Calculated properties

formula & space group & method & result \\
\hline
IrIn6O12 & R-3 & HSE06 & calculated Eg 1.9 eV \\
Fe7Zn2O12 & I41/amd & r²SCAN+U & NV (300 K) 1.9e+20 cm⁻³; E(VB) − E(VB−1) in the spin channel of the valence-band maximum 0.00 eV; absolute VBM↑–VBM↓ separation 1.57 eV \\